Calculations on Ir2Ga2Si (space group P-3m1, trigonal) with r²SCAN yield a unscreened plasma energy of free electrons of 5.91 eV, a least unscreened plasma energy over polarisations of 4.79 eV, a lowest plasmon of 20.67 eV, a sunlight absorbed by an opaque piece of 46 %, a daylight through a 10 nm film of 41 % and a width of hyperbolic range of 0.00 eV.

With r²SCAN, we obtain for Ba2SnOF6 (space group Cc, monoclinic) a formation energy of -3.51 eV/atom.

With r²SCAN+U, we obtain for Ba2Cu2FeF11 (space group P3_2, trigonal) a volume of 14.0 Å³/atom.

With r²SCAN, we obtain for Hf3Mn2Rh (space group P4/mmm, tetragonal) a magnetisation of 0.083 T and a spin polarisation at Fermi level of -64 %.

Calculations on C10H8HgI2N2S2 (space group C2/c) with r²SCAN+rVV10 shifted to the HSE06 gap yield a refractive index at 589 nm (at 25° from c) of 1.89, a refractive index at 589 nm (along b) of 1.90 and a refractive index at 589 nm (at 20° from a) of 2.19.

Calculations on RbKSnS3 (space group P-1, triclinic) with r²SCAN + spin-orbit coupling yield a valence spin splitting of 0.00 meV, a valence spin splitting coefficient α of 0.00 eV Å, a conduction spin splitting of 0.00 meV and a conduction spin splitting coefficient α of 0.00 eV Å.

With r²SCAN, we obtain for ordered Li2Mg0.5Zn0.5Pt (space group P-4m2, tetragonal) an interband ε2 (3 eV) of 7.5 and an interband ε2 (5 eV) of 3.2.

Calculations on La2Au3Sn (space group Pmm2, orthorhombic) with r²SCAN yield a shear modulus of 28.1 GPa, a Young's modulus of 75.2 GPa, a Poisson ratio of 0.34, a density of 10.9 g/cm³, a hydrostatic bulk modulus of 71.7 GPa and a universal anisotropy index of 0.46.

Calculations on CrFe (space group Cmme) with r²SCAN yield a mean Bader basin volume (Cr) of 11.2 Å³ and a mean Bader basin volume (Fe) of 11.6 Å³.

Calculations on Co3O2F4 (space group C2/m, monoclinic) with r²SCAN+U yield a magnetic moment of 0.11 μB/atom.

With r²SCAN, we obtain for VFeCo (space group I4mm, tetragonal) a states at the Fermi level per eV per atom of its element (V 3d) of 0.94, a states at the Fermi level per eV per atom of its element (Fe 3d) of 0.55 and a states at the Fermi level per eV per atom of its element (Co 3d) of 0.62.

Calculations on Sc2Cd2C (space group R-3m) with r²SCAN yield a states at the Fermi level per eV per atom of its element (Sc 3d) of 0.82, a states at the Fermi level per eV per atom of its element (Cd 4d) of 0.006 and a states at the Fermi level per eV per atom of its element (C 2p) of 0.061.

With r²SCAN, we obtain for Rb3Sc(OH)6 (space group R-3c, rhombohedral) an elastic constant (C11) of 52.4 GPa, an elastic constant (C12) of 25.5 GPa, an elastic constant (C13) of 13.4 GPa, an elastic constant (C33) of 37.7 GPa, an elastic constant (C44) of 10.5 GPa and an elastic constant (C14) of -3.4 GPa.

Calculations on Ba2MnPt3Sn4 (space group P-4m2, tetragonal) with r²SCAN yield an electrons per atom (filled shells, Sn 5s) of 1.6, a band centre from the Fermi level (filled shells, Sn 5s) of -7.46 eV, an electrons per atom (filled shells, Sn 5p) of 3.1 and a band centre from the Fermi level (filled shells, Sn 5p) of -2.79 eV.

Calculations on MnCu6Au2 (space group C2/m) with r²SCAN yield a sizes of spin moments (with spin-orbit coupling, Mn) of 4.03 μB.

Calculations on ordered Hg0.2Cd0.8F2 (space group R-3m, rhombohedral) with r²SCAN + spin-orbit coupling yield a valence spin splitting of 0.00 meV, a valence spin splitting coefficient α of 0.00 eV Å, a conduction spin splitting of 0.00 meV and a conduction spin splitting coefficient α of 0.00 eV Å.

Calculations on TaNb2C3 (space group C2/m, monoclinic) with r²SCAN yield a permittivity at 633 nm (ε1) of -4.7 and a permittivity at 633 nm (ε2) of 9.6.

Calculations on Na2Cd2F7 (space group Cmmm, orthorhombic) with r²SCAN yield a formation energy of -2.36 eV/atom.

Calculations on LaGa3 (space group C2/m) with r²SCAN yield a volume of 21.5 Å³/atom.

With r²SCAN, we obtain for tungsten bronze K2YNb5O15 a field gradient Vzz (K) of 1.67 ×10²¹ V/m², a field gradient's asymmetry (K) of 0.39, a quadrupole coupling size (K) of 2.44 MHz, a highest NQR line (K) of 1.25 MHz, a field gradient Vzz (Y) of 1.89 ×10²¹ V/m² and a field gradient's asymmetry (Y) of 0.00.

With r²SCAN+U, we obtain for TlCuPdF5 (space group Imma, orthorhombic) a volume of 15.5 Å³/atom.

Calculations on U2O2Te (space group I4/mmm) with r²SCAN yield an electrons per atom (filled shells, U 6d) of 1.6, a band centre from the Fermi level (filled shells, U 6d) of -5.12 eV, an electrons per atom (filled shells, U 5f) of 3.1, a band centre from the Fermi level (filled shells, U 5f) of -0.87 eV, an electrons per atom (filled shells, O 2p) of 4.6 and a band centre from the Fermi level (filled shells, O 2p) of -6.18 eV.

Calculations on Nb2VS4 (space group C2/m, monoclinic) with r²SCAN yield a plasma frequency of 1.63 eV, a rms Fermi velocity of 2.59 ×10⁵ m/s, a resistivity times mean free path of 53.6 ×10⁻¹⁶ Ω m², a lowest plasma frequency of 0.90 eV, a highest plasma frequency of 2.23 eV and a resistivity times mean free path along best axis of 32.2 ×10⁻¹⁶ Ω m².

Calculations on hcp Ag with r²SCAN yield a mean Bader charge (Ag) of 0.00 e.

With r²SCAN+rVV10, we obtain for Cs3CrSe4 (space group Aem2) a states at the Fermi level per eV per atom of its element (Cr 3d) of 1.93 and a states at the Fermi level per eV per atom of its element (Se 4p) of 0.67.

With r²SCAN, we obtain for HfZrCO (space group R3m, rhombohedral) a volume of 12.4 Å³/atom.

Calculations on TaRh (space group P4/mmm) with r²SCAN yield a formation energy of -0.50 eV/atom.

Calculations on MnFe2CuN (space group P4/mmm, tetragonal) with r²SCAN yield a site moments (Mn) of 3.14 μB, a site moments (Fe) of 2.50 μB and a site moments (Cu) of 0.08 μB.

With r²SCAN, we obtain for Pt5Cu2Au (space group Pbam, orthorhombic) an interband ε2 (3 eV) of 9.6 and an interband ε2 (5 eV) of 4.7.

Calculations on CaLa3Fe (space group Pm-3m, cubic) with r²SCAN yield an interband ε2 (3 eV) of 11 and an interband ε2 (5 eV) of 3.1.

Calculations on NbRuAu (space group Cmcm, orthorhombic) with r²SCAN yield a mean interband ε2 from 800 to 2500 nm of 37.

With r²SCAN+U, we obtain for Rb5Pu3O12 (space group P-62m, hexagonal) a magnetic moment of 0.25 μB/atom.